First-principles data

Crystal & Case & Functional & Remark & Charge state stable throughout the band gap of amorphous InGa3Zn2O8 [e] \\
\hline
indium interstitial close to the amorphous Al2O3/amorphous InGa3Zn2O8 interface & 2.8 Å into the amorphous InGa3Zn2O8 from interface 1, bonded to 6 O at charge +3, bonded to 1 Ga + 3 O at charge +1 & r²SCAN & one site in one model; shallow levels aren't counted; includes a wider rearrangement of the stack & 3 \\